{"compound": "tetragonal Sc2NiAg", "space_group": "#123", "system": "(110) slab, t_film = 6.7 Å", "method": "DFT (r2SCAN)", "surface energy γ [J/m2]": 1.26}
{"compound": "hexagonal Ca5Mg", "space_group": "#187", "system": "(11-20) slab, t_film = 7.6 Å", "method": "DFT (PBEsol)", "surface energy γ [J/m2]": 0.53}
{"compound": "hexagonal Y3RhPd2Sn3", "space_group": "#189", "system": "(10-10) slab, t_film = 13.0 Å", "method": "r2SCAN+SOC", "remark": "doubtful: it includes the strain energy of another functional's geometry", "surface energy γ [J/m2]": 1.36}
{"compound": "rhombohedral SrZrPI", "space_group": "#160", "system": "(11-20) slab, t_film = 8.1 Å", "method": "BLYP", "remark": "doubtful: it includes the strain energy of another functional's geometry", "surface energy γ [J/m2]": 0.33}
{"compound": "Rh2ZnIn5", "space_group": "P42/m", "system": "(001) surface, 7.1 Å film", "method": "DFT (PBEsol)", "surface energy γ [J/m2]": 1.31}
{"compound": "CsCdAs", "space_group": "P4/nmm", "system": "(100) surface, 11.5 Å film", "method": "r2SCAN+rVV10", "surface energy γ [J/m2]": 0.50}
{"compound": "rhombohedral LaY4Al2", "space_group": "#166", "system": "(10-11) slab, t_film = 13.5 Å", "method": "DFT (LDA)", "remark": "doubtful: it includes the strain energy of another functional's geometry", "surface energy γ [J/m2]": 1.20}
{"compound": "Cu2CdGeSSe3", "space_group": "Cm", "system": "(010) surface, 16.0 Å film", "method": "r2SCAN+D3(BJ)", "surface energy γ [J/m2]": 0.73}